formula & method & remark & thermochemical onset at 0 K [eV] \\
\hline
Rh(C$_2$H$_4$)⁺ + CO + 2e⁻ channel in electron ionization of gas-phase Rh(C$_2$H$_4$)(CO) & PBE0-D3(BJ)//ωB97X-D3(BJ) & not checked against measurements & 8.97 \\